* LiZnInF6 (P321): r2SCAN bulk modulus 71 GPa